With r²SCAN, we obtain for a Cu$_{\mathrm{Ag}}$ center in cubic Zr$_{3}$Ag (Pm$\bar{3}$n, No. 223) (substituted fraction x = 1/8) a N(E) within ~0.4 eV of E$_{F}$ of 1.077 states/eV per atom.